Simulation summary

Compound	System	Functional	Remark	Result
silicon (100)-(2×1) with a single hydrogen on each dimer atom	etch step Cl2(g) → Cl (on a further Si and a further Si) + Cl (on a further Si), with the surface's Si-Si parted (the first reaction of Cl2 near the Si-Si back bond of (*Si)SiCl3; once the site has reacted with 2 HCl), 1.18 nm² cell	RPBE//r²SCAN+rVV10	r2SCAN+rVV10 missed its lab check on barriers; a lower path may exist; another bond may react more easily	ΔE‡ relative to the adsorbed state 0.75 eV; E_TS relative to the separated reactants 0.94 eV; activation energy of the reverse reaction 0.60 eV; overall barrier (largest rise from any state to a later one) 0.94 eV
Si0.5Ge0.5(100)(2×1) at 1 ML Cl coverage (one Cl on each dimer atom)	reaction SiHCl3 → SiHCl2* + Cl* (opening one of the surface's Si-Ge bonds), 1.22 nm² cell	optB88-vdW//r²SCAN+rVV10	r2SCAN+rVV10 missed its lab check on barriers; a lower path may exist; one random arrangement of the alloy	ΔE‡ (from the adsorbed state) 2.53 eV; apparent activation energy relative to the separated reactants 2.15 eV
amorphous Si3N4 film surface with NH2 and NH site densities of 4.3 and 4.3 nm⁻², respectively	reaction N-H* + SiH3(NiPr2) → N-SiH3* + HNiPr2 (SiH3(NiPr2) = (diisopropylamino)silane), 1.16 nm² cell	HSE06-D3(BJ)//r²SCAN+rVV10	r2SCAN+rVV10 missed its lab check on barriers; a lower path may exist; its edge-sharing tetrahedra may be unusually reactive; one patch of a glass that a learned potential made; the slab has a lower form	ΔE‡ (from the adsorbed state) 1.19 eV; apparent activation energy relative to the separated reactants 0.37 eV
methylated amorphous SiO2 (a model of SiOCH), with 2.8 Si-CH3 and 1.4 OH per nm²	reaction O-H* + Ta(NMe2)5 → O-Ta(NMe2)4* + HNMe2 (Ta(NMe2)5 = pentakis(dimethylamido)tantalum), 1.45 nm² cell	ωB97M-V//r²SCAN+rVV10	r2SCAN+rVV10 missed its lab check on barriers; one patch of a glass that a learned potential made; the slab may have a lower form	ΔE‡ (from the adsorbed state) 0.13 eV; apparent activation energy relative to the separated reactants -0.85 eV
hydroxylated m-ZrO2(-111) surface (4.5 bridging OH/nm²)	reaction OH* + aniline → NHPh* + H2O, 1.33 nm² cell	HSE06-D3(BJ)//r²SCAN+rVV10	r2SCAN+rVV10 missed its lab check on barriers; includes a rearrangement of the surface	ΔE‡ (from the adsorbed state) 0.44 eV
diamond(111), with one H on each top C atom	reaction C-H* + SiMe3(NMe2) → C-SiMe3* + HNMe2 (ligand exchange on a hydrogen-ended surface), 0.88 nm² cell	rev-vdW-DF2//r²SCAN+rVV10	not checked against measurements; a structure isn't fully relaxed	transition-state energy relative to the adsorbed state 3.87 eV; TS energy vs. separated reactants 3.43 eV; reverse activation barrier measured from the adsorbed final state 2.34 eV; overall energy barrier including desorption (largest rise from any state to a later one) 3.87 eV
clean W(110)	reaction SiMe3(OMe) → C4H11OSi* + H* (by C-H scission; SiMe3(OMe) = methoxytrimethylsilane), 1.13 nm² cell	optB88-vdW//r²SCAN+rVV10	r2SCAN+rVV10 missed its lab check on barriers	ΔE‡ (from the adsorbed state) 0.43 eV; apparent activation energy relative to the separated reactants -0.45 eV
Si44N62H26 model of a-SiN:H with 20% hydrogen content	reaction Si-N + H2S → Si-SH + H-N of one molecule with one Si-N bond, mean over 3 typical bonds	r²SCAN+rVV10	barely checked against measurements; the glass is a bond-switching model; probably about 0.2 eV too low, to judge by coupled cluster on molecules; many such bonds gave no path; at some sites the attacked bond doesn't fully break; at some sites a higher saddle may lie on the way	activation energy relative to the molecule's lowest-energy state next to the bond 2.09 eV
amorphous Ta2O5 with 4.7 OH per nm²	reaction O-[C3H9Si]* + Ru(EtCp)2 → O-Ru(EtCp)* + [C3H9Si]EtCp (Ru(EtCp)2 = bis(ethylcyclopentadienyl)ruthenium) at a full inhibitor layer of (dimethylamino)trimethylsilane (bound by SiMe3(NMe2) + H* → SiC3H9* + C2H7N; 3.9 per nm²), 1.27 nm² cell	ωB97M-V//r²SCAN+rVV10	not checked against measurements; crowded by its periodic images; from a constrained structure, not a true saddle; one patch of a glass that a learned potential made; the slab has a lower form	ΔE‡ (from the adsorbed state) 6.64 eV
2×1-reconstructed Si(001), otherwise H-terminated	reaction SiHCl3(g) → SiHCl2* + Cl* (dissociative adsorption; SiHCl2 goes to the P atom and Cl to the Si atom) at the two atoms of one dimer (bare Si and bare P), 2.36 nm² cell	RPBE//r²SCAN+rVV10	r2SCAN+rVV10 missed its lab check on barriers; the saddle covers only part of the step	transition-state energy relative to the adsorbed state 0.90 eV; TS energy vs. separated reactants 1.17 eV; activation energy of the reverse reaction 0.90 eV; overall energy barrier (largest rise from any state to a later one) 1.17 eV
hydroxylated MgO(111) whose bridging OH density is 13.1 nm⁻²	reaction O-Mg(C5H5)* + H2O → O-Mg(OH)* + CpH (co-reactant's ligand exchange; following O-H* + MgCp2 → O-Mg(C5H5)* + CpH; the grafted Mg is bonded to one O and two OH of the surface), 0.91 nm² cell	r²SCAN+rVV10	this method missed its lab check on barriers; a lower path may exist	transition-state energy relative to the adsorbed state 1.03 eV; TS energy vs. separated reactants 0.24 eV; reverse activation barrier measured from the adsorbed final state 0.25 eV; overall energy barrier including desorption (largest rise from any state to a later one) 1.15 eV
otherwise H-covered Si(001)-2×1, with one C atom in the nearest like top site that isn't bonded to the site	reaction SiH2Cl2(g) → SiH2Cl* + Cl* (dissociative adsorption) at the two atoms of one dimer (bare Si and bare Si), 2.36 nm² cell	HSE06-D3(BJ)//r²SCAN+rVV10 with a CCSD(T) cluster correction	r2SCAN+rVV10 missed its lab check on barriers	transition-state energy relative to the adsorbed state 0.29 eV; TS energy vs. separated reactants -0.21 eV; activation energy of the reverse reaction 2.17 eV; overall energy barrier (largest rise from any state to a later one) 0.29 eV
amorphous TiO2 with 4.1 OH per nm²	reaction C4H9S* + H2O → BuSH + OH* at a full inhibitor layer of butanethiol (bound by BuSH + OH* → C4H9S* + H2O; 2.7 per nm²), 1.46 nm² cell	r²SCAN+rVV10	this method missed its lab check on layers' densities and losses; one patch of a glass that a learned potential made	ΔE‡ (from the adsorbed state) 0.65 eV; apparent activation energy relative to the separated reactants -0.23 eV; E(adsorbed products) − E(separated reactants) -0.80 eV; ΔE_rxn (separated reactants → separated products) 0.15 eV; energy of desorption of the volatile product 0.94 eV
H/Ge(110)	reaction SnH4(g) + H* → SnH3* + H2(g) (exchange with a surface group; the two bonds swap partners) at a surface Ge atom, 1.36 nm² cell	rev-vdW-DF2//r²SCAN+rVV10	not checked against measurements	transition-state energy relative to the adsorbed state 1.51 eV; TS energy vs. separated reactants 1.35 eV; overall energy barrier including desorption (largest rise from any state to a later one) 1.51 eV
clean TiN(100)	reaction MoO2Br2 → MoO2Br* + Br* at a full inhibitor layer of acetylacetone (enol) (bound by Hacac → C5H7O2* + ½ H2; 3.4 per nm²), 1.78 nm² cell	optB88-vdW//r²SCAN+rVV10	not checked against measurements; from a constrained structure, not a true saddle; its electronic state is in doubt; the adsorbed precursor is ionized, so this holds only at about one per cell	ΔE‡ (from the adsorbed state) 1.10 eV
tetragonal SrTiO3(001) exposing a bare SrO surface plane	etch step Br2(g) → Br (on 1 O and 2 Sr) + Br (on 2 Sr) (Br2 breaking its Br-Br bond), 1.21 nm² cell	rev-vdW-DF2//r²SCAN+rVV10	not checked against measurements	forward activation energy, relative to the initial state (IS) 0.01 eV; E_TS relative to the separated reactants -1.61 eV; activation energy of the reverse reaction 0.05 eV; overall barrier (largest rise from any state to a later one) 0.01 eV
a-Al2O3 slab with 7.2 surface OH per nm²	reaction O-H* + SiHCl3 → O-SiHCl2* + HCl, 1.11 nm² cell	HSE06-D3(BJ)//r²SCAN+rVV10	r2SCAN+rVV10 missed its lab check on barriers; includes a surface proton's move; one patch of a glass that a learned potential made; other bonds change too; the slab has a lower form	ΔE‡ (from the adsorbed state) 0.16 eV
clean In-adatom InN(0001)-(2×2) surface	reaction H2O(g) → OH* + H* (dissociative adsorption; OH goes to the In rest atom and H to the In adatom) at an adatom and the nearest rest atom (bare In and bare In), 1.30 nm² cell	HSE06-D3(BJ)//r²SCAN+rVV10	r2SCAN+rVV10 missed its lab check on barriers	transition-state energy relative to the adsorbed state 1.06 eV; TS energy vs. separated reactants 0.04 eV
bare amorphous InGaZnO4	reaction HfCl3* → HfCl2* + Cl* (further dissociation; following HfCl4 → HfCl3* + Cl*; the grafted Hf is bonded to three O of the surface), 1.16 nm² cell	HSE06-D3(BJ)//r²SCAN+rVV10	not checked against measurements; one patch of a glass that a learned potential made; other bonds change too	activation energy 0.27 eV; activation barrier for the reverse reaction 0.01 eV
amorphous WO3 with 4.1 OH per nm² (a model of tungsten's native oxide)	reaction O-H* + Ru(dmbd)(CO)3 → O-Ru(CO)3(dmbd·H)* (Ru(dmbd)(CO)3 = tricarbonyl(2,3-dimethylbutadiene)ruthenium), 1.46 nm² cell	HSE06-D3(BJ)//r²SCAN+rVV10	r2SCAN+rVV10 missed its lab check on barriers; a lower path may exist; one patch of a glass that a learned potential made	ΔE‡ (from the adsorbed state) 0.54 eV; apparent activation energy relative to the separated reactants -0.16 eV
amorphous HfO2 with an areal OH density of 6.7 groups/nm²	reaction O-H* + ZrCp(NMe2)3 → O-Zr(C5H5)(NMe2)2* + HNMe2 (first ligand exchange), 1.19 nm² cell	RPBE//r²SCAN+rVV10	r2SCAN+rVV10 missed its lab check on barriers; a barrierless path may exist; one patch of a glass that a learned potential made	transition-state energy relative to the adsorbed state 0.18 eV; TS energy vs. separated reactants 0.93 eV